DFT results

## an As dangling bond (backed by one Al, one Ga and one In) with added F near the interface of Al2O3 on As-terminated In0.5Ga0.5As(001), 1.1 Å into the In0.5Ga0.5As from interface 1, the upper As-terminated (001) face of In0.5Ga0.5As against Al2O3
HSE06 results
remark: one site in one model; one charge is only metastable; a lower structure may be missing; the passivant doesn't stay bonded at the defect; the defect moves or rebonds away from this site; this method missed its lab check
defect transition level (0/-1) above EV of In0.5Ga0.5As: 0.79 eV
defect transition level (-1/-2) above EV of In0.5Ga0.5As: 1.01 eV